Simulation summary

ilmenite-type MnGeO3 in R-3 by r²SCAN+U → calculated density 5.57 g/cc, signed distance to the hull of all other phases (positive above) -11 meV atom⁻¹; vs measured: MnGeO3 (orthopyroxene (enstatite type), Pbca): density 4.777 g/cm³ (X-ray lattice constants)
orthorhombic SiP in Cmc2₁ by r²SCAN+rVV10 → calculated density 2.36 g/cc, signed distance to the hull of all other phases (positive above) -43 meV atom⁻¹, atomisation energy per atom 4.35 eV atom⁻¹; vs measured: density 2.4 g/cm³ (powder)
hexagonal CaAs₂O₆ in P6₃/mcm by DFT-HSE06 → calculated energy gap 5.65 eV
hexagonal ZrFe₃ in P6₃/mmc by DFT-r2SCAN → maximum local magnetic moment 2.68 μB, saturation magnetisation μ_0M_s 1.23 T, spin polarization ratio at the Fermi energy (absolute value) 3 %, E(lowest non-FM order) − E(FM) 195 meV per magnetic atom
orthorhombic SrNb₂O₆ in Pnma by DFT-HSE06 → E_form -2.96 eV atom⁻¹
monoclinic ScV₂O₆ in Cm by r²SCAN+U → volume 13.4 Å³/atom
FeSi-type CoSi(110) surface, no spin by r²SCAN+rVV10 → WF 5.11 eV; vs measured: CoSi (P213): work function 4.87 eV (polycrystal)
tetragonal ZrTiN₂ in P4/mmm by DFT-r2SCAN → magnetic moment per atom 0.00 μB per atom
Sr3ScRhO6 in R-3c by DFT-HSE06 → calculated energy gap 4.23 eV
tetragonal MgPdIn₄ in I4/mcm by DFT-r2SCAN → London magnetic penetration depth of the defect-free crystal (r2SCAN plus any SOC correction) 45 nm, ξ_0 (clean limit) 863 nm, product λ⟨ω²⟩ of EPC constant and mean square phonon frequency in r2SCAN, with any SOC correction 74 meV², logarithmic moment ω_log of the Eliashberg spectral function at the r2SCAN level, after any spin-orbit correction 9.1 meV
hexagonal LiTaO₂(0001) surface in P6₃/mmc by DFT-r2SCAN (remark: may be polar) → surface energy σ 2.16 J m-2
monoclinic ZrCu₃Si₂ in C2/m by r²SCAN+rVV10 → B_0 155 GPa
monoclinic Co₄MnS₈ in C2/m by DFT-r2SCAN → thermal-conductivity-weighted median phonon mean free path at 300 K from r2SCAN BTE calculations 35.7 nm, four-phonon (4ph) share of scattering among the phonons responsible for heat transport at 300 K from the Peierls–Boltzmann equation in r2SCAN 4.1 %
monoclinic SnV₃O₉ in Cc by DFT-HSE06 → phonon mean free path at 50% cumulative lattice thermal conductivity at 300 K (BTE, HSE06) 3.4 nm, Γ_4ph/Γ_total of heat-carrying modes (300 K, BTE, HSE06) 45.9 %
Ca3BN3 in P4/mmm by r²SCAN, harmonic → lowest zone-center optical phonon frequency from r2SCAN (imaginary modes shown as negative) 109 cm-1, ω_max(Γ) (r2SCAN, no LO-TO splitting) 1723 cm-1, lowest r2SCAN phonon frequency at zone-boundary points q = G/2 (negative if imaginary) 25 cm-1, frequency of the leading phonon instability in r²SCAN (negative, 0 if no mode is unstable) 0 cm-1, maximum phonon energy ħω_max (r²SCAN) 1774 cm-1, ⟨ω_ph⟩ (r2SCAN) 400 cm-1
orthorhombic SrPd₂Sn₄(111) surface in Cmcm by r²SCAN+rVV10 → surface energy σ 1.02 J m-2